Calculations on the elementary step (CH3)3CNH2* → CH3C(CH2)(CH3)NH2* + H* on Ir(111) precovered with 1.9 cyclopentadienyl groups per nm² (slab cell with a surface area of 1.61 nm²) with harmonic transition-state theory on rev-vdW-DF2 (remark: this method missed its lab check on clean surfaces' barriers; the layer has a lower arrangement that the search missed; any barrier to entering the layer is left out; may be too fast, as any rise to the separated fragments isn't counted) yield a log10 of the reactive sticking probability at 300 °C, assuming no blocking by the layer of -0.9.
Calculations on the reaction Ni(dmap)2* → Ni(dmap)* + dmap* on Ni/Si-terminated NiSi(111) precovered with 3.9 I per nm² (1.54 nm² cell, dmap: 1-dimethylamino-2-propoxide) with harmonic transition-state theory on RPBE//rev-vdW-DF2 (remark: any barrier to entering the layer is left out; may be too fast, as any rise to the separated fragments isn't counted) yield a log10 of the reactive sticking probability at 300 °C, assuming no blocking by the layer of 0.0.
Calculations on the reaction Cu(P(CH3)3)(acac)* → Cu(P(CH3)3)* + acac* on Al-terminated θ-CuAl2(001) precovered with 21.9 Cu per nm² (1.83 nm² cell, acac: acetylacetonate) with harmonic transition-state theory on r²SCAN+rVV10//rev-vdW-DF2 (remark: the same calculation in rev-vdW-DF2 missed its lab check on clean surfaces' barriers; the saddle has no imaginary mode on a rigid slab; the surface itself rearranges; counts from the reactant's rearranged layer; the layer is metastable; may be too fast, as any rise to the separated fragments isn't counted) yield a log10 of the reactive uptake coefficient per gas-surface collision at T = 300 °C of 0.0.
With harmonic transition-state theory on RPBE//rev-vdW-DF2, we obtain for the reaction SiCl4* → SiCl3* + Cl* on Si-terminated PtSi(011) (axes b < a < c) precovered with 3.8 PF3 per nm² (slab cell with a surface area of 1.58 nm²) (remark: the layer has a lower arrangement that the search missed; the barrier may be too high, as the path starts above the reactants' lowest state; the surface itself rearranges; the layer rearranges into a higher form than its reference, and a lower one may exist; may be too fast, as any rise to the separated fragments isn't counted) a log10 of the reactive sticking probability at 300 °C, assuming no blocking by the layer of -25.4.
Calculations on the reaction Rh(CH2CHCH2)(CO)2* → Rh(CH2CHCH2)(CO)* + CO* on Si-terminated MnP-type RhSi(011) (axes b < a < c) precovered with 3.8 CH2CHCH2 per nm² (1.58 nm² cell) with harmonic transition-state theory on RPBE//rev-vdW-DF2 (remark: the layer has a lower arrangement that the search missed; the layer rearranges into a higher form than its reference, and a lower one may exist; any barrier to entering the layer is left out; may be too fast, as any rise to the separated fragments isn't counted) yield a log10 of the reactive sticking probability at 300 °C, assuming no blocking by the layer of -19.7.
Calculations on RhH(CO)4* dissociation to Rh(CO)4* + H* on O/Rh(111) with 7.9 O atoms/nm² (slab cell with a surface area of 1.01 nm²) with harmonic transition-state theory on optB88-vdW//rev-vdW-DF2 (remark: the same calculation in rev-vdW-DF2 missed its lab check on clean surfaces' barriers; the layer rearranges into a higher form than its reference, and a lower one may exist; the search may have missed a lower arrangement of the layer; the saddle is mainly another motion than the bond's breaking; may be too fast, as any rise to the separated fragments isn't counted) yield a log10 of the reactive sticking probability at 300 °C, assuming no blocking by the layer of 0.0.
With harmonic transition-state theory on rev-vdW-DF2, we obtain for SiH2I2* dissociation into SiH2I* and I* on Si-terminated Mo3Si(110) with 7.4 preadsorbed Br atoms per nm² (slab cell with a surface area of 1.35 nm²) (remark: this method missed its lab check on clean surfaces' barriers; the layer rearranges into a higher form than its reference, and a lower one may exist; any barrier to entering the layer is left out) a log10 of the reactive sticking probability at 300 °C, assuming no blocking by the layer of -15.7.
Calculations on the reaction Al(C2H5)3* → Al(C2H5)2* + C2H5* on Al-terminated Al3Ti(110) precovered with 2.9 N(CH3)2 per nm² (1.4 nm² cell) with harmonic transition-state theory on optB88-vdW//rev-vdW-DF2 (remark: the same calculation in rev-vdW-DF2 missed its lab check on clean surfaces' barriers; any barrier to entering the layer is left out; may be too fast, as any rise to the separated fragments isn't counted) yield a log10 of the reactive sticking probability at 300 °C, assuming no blocking by the layer of -4.0.
Calculations on the reaction Ru(Me-amd)2(CO)2* → Ru(Me-amd)2(CO)* + CO* on Al-terminated RuAl(100) precovered with 2.5 CH3 per nm² (1.61 nm² cell, Me-amd: N,N'-dimethylacetamidinate) with harmonic transition-state theory on optB88-vdW//rev-vdW-DF2 (remark: the same calculation in rev-vdW-DF2 missed its lab check on clean surfaces' barriers; the barrier may be far too high, as the path may not begin at the reactant's lowest pose; the saddle has no imaginary mode on a rigid slab; any barrier to entering the layer is left out; DFT didn't follow the whole path; may be too fast, as any rise to the separated fragments isn't counted) yield a log10 of the reactive sticking probability at 300 °C, assuming no blocking by the layer of 0.0.
Calculations on the HF* to F* + H* step over Si-terminated tetragonal MoSi2(112) pre-covered by F at 16.9 per nm² (slab cell with a surface area of 1.24 nm²) with harmonic transition-state theory on optB88-vdW//rev-vdW-DF2 (remark: the same calculation in rev-vdW-DF2 missed its lab check on clean surfaces' barriers; the layer has a lower arrangement that the search missed; the barrier may be too high, as the path starts above the reactants' lowest state; the surface itself rearranges; the layer rearranges into a higher form than its reference, and a lower one may exist; may include a further rebuilding of the surface) yield a log10 of the reactive sticking probability at 300 °C, assuming no blocking by the layer of -9.9.
With harmonic transition-state theory on rev-vdW-DF2, we obtain for CH3CH2OH* → CH3CH2O* + H* over Mo(110) carrying 1.1 PhMe/nm² (slab cell with a surface area of 1.75 nm²) (remark: this method missed its lab check on clean surfaces' barriers; any barrier to entering the layer is left out) a log10 of the reactive sticking probability at 300 °C, assuming no blocking by the layer of 0.0.
With harmonic transition-state theory on optB88-vdW//rev-vdW-DF2, we obtain for the reaction Si3H8* → SiH3SiH2* + SiH3* on Si-terminated C54-TiSi2(111) precovered with 15.4 F per nm² (1.36 nm² cell) (remark: the same calculation in rev-vdW-DF2 missed its lab check on clean surfaces' barriers; the layer has a lower arrangement that the search missed; the surface itself rearranges; counts from the reactant's rearranged layer; the top may be too high, as its layer is in a higher form than the reactant's; may include a further rebuilding of the surface; only an estimate, as no saddle converged) a log10 of the reactive sticking probability at 300 °C, assuming no blocking by the layer of -28.6.
With harmonic transition-state theory on optB88-vdW//rev-vdW-DF2, we obtain for the reaction Ru(cymene)(tmm)* → Ru(cyclo[C(CH(CH3)2)CHCHC(CH2)CHCH])(tmm)* + H* on Ru(0001) precovered with 1.9 tmm per nm² (1.59 nm² cell, cymene: p-cymene, tmm: trimethylenemethane) (remark: the same calculation in rev-vdW-DF2 missed its lab check on clean surfaces' barriers; the barrier may be too high, as the path starts above the reactants' lowest state; any barrier to entering the layer is left out; may be too fast, as any rise to the separated fragments isn't counted) a log10 of the reactive sticking probability at 300 °C, assuming no blocking by the layer of -3.5.
Calculations on *TiF4 → *TiF3 + *F on the Si/Ti-terminated Ti5Si3(0001) facet with harmonic transition-state theory on rev-vdW-DF2 (remark: this method missed its lab check on barriers; the saddle has no imaginary mode on a rigid slab; the program warned about an electronic state) yield a log10 of the reactive uptake coefficient per gas-surface collision at T = 300 °C of 0.0.
Calculations on the reaction Si2H6* → SiH3SiH2* + H* on Si-terminated NbSi2(10-12) precovered with 7.8 CH3 per nm² (1.53 nm² cell) with harmonic transition-state theory on r²SCAN+rVV10//rev-vdW-DF2 (remark: the same calculation in rev-vdW-DF2 missed its lab check on clean surfaces' barriers; the surface itself rearranges; the layer rearranges into a higher form than its reference, and a lower one may exist; may include a further rebuilding of the surface; any barrier to entering the layer is left out; only an estimate, as no saddle converged) yield a log10 of the reactive sticking probability at 300 °C, assuming no blocking by the layer of -2.8.
Calculations on W(CH3)6(ads) → W(CH3)5(ads) + CH3(ads) on Si-terminated WSi2(112) (tetragonal phase) precovered with 14.5×10¹⁴ Si atoms/cm² (slab cell with a surface area of 1.24 nm²) with harmonic transition-state theory on RPBE//rev-vdW-DF2 (remark: the search may have missed a lower arrangement of the layer; may be too fast, as any rise to the separated fragments isn't counted) yield a log10 of the reactive uptake coefficient per gas-surface collision at T = 300 °C of -13.0.